First-principles data

* α-CaAlF5: r²SCAN (remark: without LO-TO splitting) highest Γ-point phonon frequency 699 cm⁻¹
* Ag2MnSnS4 in No. 82: r²SCAN (remark: without LO-TO splitting) highest Γ-point phonon frequency 337 cm⁻¹
* AgPtAsO6 in P-31c: r²SCAN (remark: without LO-TO splitting) highest Γ-point phonon frequency 674 cm⁻¹
* TaPd5Cu2 in No. 139: r²SCAN (remark: without LO-TO splitting) highest Γ-point phonon frequency 220 cm⁻¹
* Ba3Sc2WO9 in No. 164: r²SCAN (remark: without LO-TO splitting) highest Γ-point phonon frequency 816 cm⁻¹
* CaC2O4·3H2O in P-1: r2SCAN+rVV10 (remark: without LO-TO splitting) highest Γ-point phonon frequency 3609 cm⁻¹
* AgRhF6 in P21/c: r²SCAN (remark: without LO-TO splitting) highest Γ-point phonon frequency 634 cm⁻¹
* Cs2MnF4 in No. 139: r2SCAN+U (remark: without LO-TO splitting) highest Γ-point phonon frequency 336 cm⁻¹
* Ti3TeS8 in No. 166: r2SCAN+rVV10 (remark: has imaginary modes; without LO-TO splitting) highest Γ-point phonon frequency 364 cm⁻¹
* Gd2V2O7 in No. 227: r2SCAN+U (remark: has imaginary modes; without LO-TO splitting) highest Γ-point phonon frequency 724 cm⁻¹
* YbBi2O4Cl in No. 123: r²SCAN (remark: without LO-TO splitting) highest Γ-point phonon frequency 552 cm⁻¹
* Sr3CaSe4 in P4/mmm: r2SCAN+rVV10 (remark: without LO-TO splitting) highest Γ-point phonon frequency 200 cm⁻¹